Computed values

## non-crystalline InGaZnO₄ carrying 6.9 OH per nm² of surface, C atom (in C6H16N2Zr; bonded to 2 H, N and C; one of 2 alike) of the adsorbed product of the step O-H* + O-Zr(NEtMe)3* → (O)2Zr(NEtMe)2* + HNEtMe (earlier: Zr(NEtMe)4 binds at O-H and loses NEtMe as HNEtMe), adsorbate coverage of 0.86 per nm²
r2SCAN+rVV10 results
remark: one small patch, and a learned potential made the glass; the surface is metastable, as it has a lower form; the product may have lower forms
C–H bond length: 1.10 angstrom
C–N bond length: 1.45 angstrom
C–C bond length: 1.53 angstrom
z − z(top heavy atom of the adsorbate-free surface): 2.1 angstrom

## F–Si(100)(2×1) with one Si–F bond per dimer atom, C atom (bonded to H, 2 C and Zr; one of 5 alike) of intact adsorbed ZrCp(NMe2)3, adsorbate coverage of 0.85 per nm²
r2SCAN+rVV10 results
remark: at best metastable, as a reacted form is lower
C–H bond length: 1.08 angstrom
d_min(C–C): 1.41 angstrom
d_max(C–C): 1.42 angstrom
C–Zr bond length: 2.50 angstrom
z − z(top heavy atom of the adsorbate-free surface): 3.8 angstrom